Crystal & Space group & System & Functional & Mean radial shift ⟨Δr⟩ of the defect's first neighbours (negative if inward) [Å] & Largest displacement magnitude among host-lattice atoms [Å] \\
\hline
H4MnPO5F & P-1 & neutral H vacancy (site 4 of 4), 24-atom cell & r²SCAN+rVV10 & 0.207 & 0.602 \\
rhombohedral ZrTi$_3$C$_3$N & No. 160 & neutral C vacancy (V$_{\mathrm{C}}$) (site 1 of 3), 32-atom cell & r²SCAN & 0.090 & 0.106 \\
orthorhombic LaInAl & No. 62 & neutral In-on-La antisite defect (In$_{\mathrm{La}}$), 24-atom cell & r²SCAN & 0.000 & 0.150 \\
rhombohedral V$_3$Mo$_4$ & No. 148 & neutral vanadium vacancy (Vac$_{\mathrm{V}}$), 28-atom cell & r²SCAN & -0.048 & 0.063 \\